Calculated properties

Compound; Space group; Theory; Remark; Energy relative to the P4/mmm phase [meV/atom]
ordered BaZr0.5Ti0.5O3; No. 225; RPBE; doubtful: it includes the strain energy of another functional's geometry; -8.01
ordered SrZr0.5Ti0.5O3; No. 87; GGA-PBE; -; -28.57